{"formula": "HfO₂(001) (monoclinic, hydroxylated, bridging OH at 7.6 nm⁻²)", "case": "O atom (bonded to H and C; donating an H bond to O) of intact adsorbed acetylacetone (enol), areal coverage of 0.95 per square nanometer", "xc": "r2SCAN+rVV10", "remark": "at best metastable, as a reacted form is lower", "bond length O-H [Å]": 1.05, "bond length O-C [Å]": 1.29, "hydrogen-bond length from H to its acceptor (donated to O) [Å]": 1.44, "height above the adsorbate-free surface's top heavy atom [Å]": 2.1}
{"formula": "amorphous Ta₂O₅ surface at a coverage of 4.7 OH per nm²", "case": "surface O atom (bonded to 2 H and Ta; donating an H bond to O; 2.0 Å below the adsorbate-free surface's top heavy atom) beside reacted SiH2Cl2 (split into ClH2Si (on O) and Cl (on Ta)), areal coverage of 0.79 per square nanometer", "xc": "r2SCAN+rVV10", "remark": "one small patch, and a learned potential made the glass; the surface is metastable, as it has a lower form; other products may be lower", "bond length O-H [Å]": 0.97, "bond length O-Ta [Å]": 2.28, "hydrogen-bond length from H to its acceptor (donated to O) [Å]": 2.28}
{"formula": "hydroxyl-terminated alpha-Al₂O₃(11̄02) with 4.1 terminal and 4.1 bridging OH groups per square nanometer", "case": "surface O atom (bonded to H and 3 Al; donating an H bond to O; 1.4 Å below the adsorbate-free surface's top heavy atom) beside reacted acetylacetone (enol) (split into C5H7O2 (on Al) and H (on O)), areal coverage of 0.82 per square nanometer", "xc": "r2SCAN+rVV10", "remark": "other products may be lower", "bond length O-H [Å]": 1.00, "shortest bond length O-Al [Å]": 1.87, "longest bond length O-Al [Å]": 1.95, "hydrogen-bond length from H to its acceptor (donated to O) [Å]": 1.51}
{"formula": "hydroxylated hexagonal La2O3(0001), with 10.0 OH per nm²", "case": "surface O atom (bonded to H and 3 La, and to Zr of the adsorbate; donating an H bond to O; 0.1 Å below the adsorbate-free surface's top heavy atom) beside the adsorbed product of the step O-Zr(NMe2)3* + H2O → O-Zr(NMe2)2(OH)* + HNMe2 (earlier: Zr(NMe2)4 binds at O-H and loses NMe2 as HNMe2), coverage 0.83 per nm²", "xc": "r2SCAN+rVV10", "remark": "one of several forms of this termination; the surface is metastable, as it has a lower form; the product may have lower forms", "bond length O-H [Å]": 0.97, "shortest bond length O-La [Å]": 2.69, "longest bond length O-La [Å]": 3.02, "bond length O-Zr (to the adsorbate) [Å]": 2.39, "hydrogen-bond length from H to its acceptor (donated to O) [Å]": 1.97}
{"formula": "bare (001) surface of monoclinic ZrO₂", "case": "surface O atom (bonded to H and 2 Zr; donating an H bond to O; 0.1 Å above the adsorbate-free surface's top heavy atom) beside reacted acetylacetone (enol) (split into C5H7O2 (on Zr) and H (on O)), areal coverage of 0.93 per square nanometer", "xc": "r2SCAN+rVV10", "remark": "the surface is metastable, as it has a lower form; other products may be lower", "bond length O-H [Å]": 0.98, "shortest bond length O-Zr [Å]": 2.09, "longest bond length O-Zr [Å]": 2.24, "hydrogen-bond length from H to its acceptor (donated to O) [Å]": 1.79}